First-principles data

We ran r2SCAN+rVV10 on C5H6ClCrNO3 (space group Cc, No. 9) and found that its Vzz at the N nucleus is 1.76 ×10²¹ V/m², its η of the EFG at N is 0.08, its abs(CQ) for N is 0.870 MHz, its highest NQR transition frequency for N is 0.670 MHz, its Vzz at the Cr nucleus is 6.19 ×10²¹ V/m² and its η of the EFG at Cr is 0.12.
We ran r2SCAN on Cs3KTe2O8 (space group P-3m1, No. 164) and found that its bulk modulus is 23 GPa.